According to r2SCAN on HSE06 geometries, Mo on Si's site in 4H-SiC (space group P63mc) (4H polytype, charge +1, spin 1/2, on the quasi-cubic site of Si, about Cs symmetry, nucleus: C with 3 Si at 1.89 to 1.91 Å and 1 Mo at 2.01 Å, 2.01 Å from the atom with the most spin) has an integrated spin magnetization in the atom's Voronoi volume of 0.019 electrons. At the DD-PBE0 on HSE06 geometries level, W_Hf-Si_Hf in monoclinic hafnium(IV) oxide (charge -1, spin 1/2, about C1 symmetry, nucleus: W with 7 O at 2.04 to 2.18 Å, part of the defect and with the most spin) (remark: may be spin-contaminated) shows an integrated spin magnetization in the atom's Voronoi volume of 1.491 electrons.